When Ba2HfO4 (I4/mmm) is calculated with r²SCAN, the magnetization M is 0.00 μ_B/atom.